Computed values

When chalcopyrite Ga0.5Al0.5N is calculated with r2SCAN, the refractive index n_⊥ for polarisation normal to c is 2.195 and the refractive index for light polarized along the c axis is 2.194.
We ran r2SCAN with HSE06 band edges on antisite O on the F sublattice in MoTmO4F (No. 12) (remark: 4f levels left out) and found that its (+/0) level relative to the valence band maximum is 2.40 eV and its (+/0) level's depth below the conduction band minimum is 2.81 eV.
When SnHPO3 (Cc) is calculated with r2SCAN+rVV10, the 1D u_rms(Sn) at 0 K is 0.042 angstrom, the 1D u_rms(H) at 0 K is 0.132 angstrom, the 1D u_rms(P) at 0 K is 0.046 angstrom and the 1D u_rms(O) at 0 K is 0.064 angstrom.
We ran r2SCAN with spin–orbit coupling on TaVPt2 (Cmmm) and found that its anisotropy constant K is 0.74 MJ/m³ and its magnetocrystalline anisotropy energy is 0.28 meV per magnetic atom.
When CuC4N2H4Cl2 (No. 12) (at 300 K) is calculated with r2SCAN+rVV10, the percentage share of four-phonon interactions in the scattering of heat-conducting phonons is 19 and the wave-like tunneling share of κ_L in percent is 7.
When the 193Ir nuclear gamma resonance (NGR) spectrum of Ga3Ir2Ba (No. 63) is calculated with r2SCAN, the Ir quadrupole splitting is -3.50 mm/s, the electric field gradient V_zz at Ir is -22.6 ×10²¹ V/m² and the EFG asymmetry (Ir) is 0.12.
We ran r2SCAN+rVV10 on IrRhRbSb2 (No. 119) and found that its electric field gradient V_zz at Ir is 10.6 ×10²¹ V/m², its EFG asymmetry (Ir) is 0.00, its size of the Ir NMR quadrupolar coupling C_Q is 209 MHz and its frequency of the uppermost Ir NQR line is 105 MHz.
When a Li substitutional on Hg in Hg2GeO4 (No. 70) (in equilibrium with the phases into which the crystal would decompose) is calculated with r2SCAN+rVV10 with HSE06 band edges, the defect formation enthalpy with the Fermi energy at midgap is 1.83 eV.
We ran r2SCAN on Sc3IrSi3 (C2/m) and found that its electric field gradient V_zz at Ir is 12.1 ×10²¹ V/m², its EFG asymmetry (Ir) is 0.78, its size of the Ir NMR quadrupolar coupling C_Q is 238 MHz and its frequency of the uppermost Ir NQR line is 131 MHz.
We ran r2SCAN on HgYbK2F6 (No. 5) and found that its DOS at E_F with SOC is 0.23 per eV per atom.
We ran r2SCAN+rVV10 with HSE06 band edges on a N substitutional on O in Ba4O3 (No. 215) (in the growth that favours it most) and found that its defect formation energy at the valence band maximum (q = 0) is 0.52 eV and its defect formation energy at the valence band maximum (q = -1) is 0.55 eV.
When PtPdNi14 (No. 38) is calculated with r2SCAN, the EFG asymmetry (Pd) is 0.23, the electric field gradient V_zz at Pt is -3.23 ×10²¹ V/m² and the EFG asymmetry (Pt) is 0.42.
We ran r2SCAN on the 197Au nuclear gamma resonance (NGR) spectrum of Sn2AuAgSr (No. 119) and found that its Au quadrupole splitting is -0.29 mm/s, its electric field gradient V_zz at Au is -2.76 ×10²¹ V/m² and its EFG asymmetry (Au) is 0.00.
When NiCa2AsN (No. 123) is calculated with r2SCAN, the luminous transmittance T_lum for a 10 nm thin film is 46 %.
When the 197Au Mössbauer spectrum of Sr3RhAu (P21/c) is calculated with r2SCAN, the Au quadrupole splitting is -0.95 mm/s, the electric field gradient V_zz at Au is -8.90 ×10²¹ V/m² and the EFG asymmetry (Au) is 0.20.
We ran r2SCAN+rVV10 on FeO7S (No. 2) and found that its total magnetic moment per atom is 0.22 μB/atom.
When PuNCl (R-3m) is calculated with r2SCAN+rVV10, the Cl 3p PDOS per atom integrated over occupied states is 5.2 and the mean energy of the filled chlorine 3p states measured from the valence band edge is -3.50 eV.
When Ti2CN (No. 123) is calculated with r2SCAN, the heat capacity C_v at 50 K is 2.8 J/(mol K).
We ran r2SCAN with HSE06 band edges on a vacant In site in double perovskite TaInSr2O6 and found that its emission linewidth at 300 K for electron capture by the -2 charge state is 0.73 eV.
When V4SbSe8 (No. 119) is calculated with r2SCAN with spin–orbit coupling, the orbital moment per Sb atom (M ∥ c) is -0.003 μB and the Sb orbital moment for magnetization along the a axis is -0.001 μB.
We ran r2SCAN+U on kieserite-type CoSeO4·H2O (at 300 K) and found that its lattice thermal conductivity (κ_l) along [100] is 4.7 W/mK, its κ_L,b is 4.0 W/mK and its lattice thermal conductivity along the c axis is 4.0 W/mK.
When Mo2WTe6 (No. 156) is calculated with r2SCAN with spin–orbit coupling (remark: The undoped crystal's own electrons and holes change the coefficient by 10 μV/K or more up to 10¹⁸ per cm³ at 600 K and up to 10¹⁹ at 900 K, and the second set's often at heavier doping and lower temperature too. Those values hang on the gap, and on giving electrons and holes the same relaxation time. r2SCAN usually makes a gap too narrow. HSE06 gives these bands a gap of 0.87 eV), the relaxation-time-normalized electrical conductivity of the undoped crystal at 300 K is 5.7e-06 ×10¹⁸ per Ω m s.
When YMn4Al8 (I4/mmm) is calculated with r2SCAN (remark: With all its spins parallel, the crystal lies 20 meV per spin above this order in r2SCAN, which is far less than in the model. So its spins don't follow the model, and none of these values can be relied on), the AFM ordering temperature (T_N) is 696 K and the min. magnon speed is 52 km/s.
We ran r2SCAN with spin–orbit coupling on VFePd4 (P4/mmm) and found that its orbital moment μ_L of V for b-axis magnetisation is 0.016 μB, its orbital moment μ_L of Fe for b-axis magnetisation is 0.053 μB, its orbital moment per V atom (M ∥ c) is -0.008 μB and its orbital moment per Fe atom (M ∥ c) is 0.056 μB.